First-principles data

polar orthorhombic (Pca21) ZrO2 with Mg on 6.25% of the cation sites and Mo on 6.25% of the cation sites, stress-free, one quasi-random Zr28Mg2Mo2O64 cell; HSE06; average clamped static dielectric constant: 28.0; static dielectric constant for E ∥ a (long axis), clamped cell: 21.2; b-axis static k value at fixed strain: 29.5; static dielectric tensor component ε33 at fixed strain, with 3 along the polar axis c: 33.3
gas-phase dissociation MnCp(CO)(CNMe)⁻ → MnCp(CNMe)⁻ + CO, CNMe: methyl isocyanide; ωB97M-V//ωB97X-D3(BJ) (remark: not checked against measurements; far from the other functionals; spin-contaminated); energy of dissociation at 0 K: 1.18 eV
V_O–N complex near the a-SiO2/a-InGaZnO4 interface, model 2, 0.5 Å into the amorphous InGaZnO4 from interface 1; HSE06 (remark: one site in one model); net spin moment of the cell at charge +4: 1 μ_B; closest-neighbor bond length of the N atom, to O, charge state +4: 1.286 Å; partial charge of the nitrogen atom from intrinsic atomic orbitals, charge state +4: 0.11 e; Hirshfeld spin on the main spin-bearing atom, N, q = +4: 0.48 μ_B
single Zr_N substitution in the top atomic plane of the N-terminated (10-11) surface of ε-TaN, Zr relaxes off the site; BEEF-vdW on rescaled rev-vdW-DF2 geometries (remark: the same calculation in rev-vdW-DF2 missed its lab check on pure metals); substitution energy E_sub, Zr on N site, μ_Zr = μ(bulk Zr), μ_N = μ(NH3, gas) − 3/2 μ(H2): 2.53 eV
non-crystalline Ga-Zn oxide of metal composition Ga:Zn = 1:5, Zn atom (bonded to 4 O; 3.45 Å from the defect) at an O vacancy holding one H (charge +1; as H on metal; the missing O was bonded to 4 Zn; nearest metals Zn at 1.6 Å, Zn at 2.0 Å, Zn at 2.1 Å, Zn at 2.9 Å and Zn at 3.5 Å); r²SCAN (remark: not checked against measurements; a learned potential made the glass; without the cell's charged background, about 0.2 eV higher per unit of positive charge; with the core hole its sign may differ); Zn 1s XPS binding energy shift (initial-state approximation) referenced to the mean of all Zn sites in the defect-free film: -0.49 eV; Zn 1s binding energy shift in the initial-state approximation, relative to the same atom without the defect: -0.13 eV
α-cristobalite SiO2(101) surface with a single-silanol density of 4.9 nm⁻², reaction O-AlMeCl* + OH → O-AlCl(OH)* + Me (ligand's substitution by a radical; following O-H* + AlMe2Cl → O-AlMeCl* + CH4; the grafted Al is bonded to one O and one OH of the surface), 1.63 nm² cell; r²SCAN+rVV10; d(Al-O) of the new bond, product: 1.69 Å
individual P atom on the (0001) surface of Os; r²SCAN+rVV10 (remark: this method missed its lab check on barriers); hopping diffusion barrier E_hop along the lowest-barrier direction: 0.556 eV
subsurface interstitial S under the Ni-terminated δ-Ni2Si(100) surface, axes b < a < c, 1.9 S atoms/nm², most stable site 2.15 to 4.3 Å deep; RPBE on rescaled rev-vdW-DF2 geometries (remark: the same calculation in rev-vdW-DF2 missed its lab check on pure metals; the clean slab may be magnetic; a host atom moved far off its site; metastable, as a structure with a displaced host atom lies over 1 eV lower); absorption energy (μ_S = E(H2S) − E(H2), gas-phase references, exothermic negative): 4.24 eV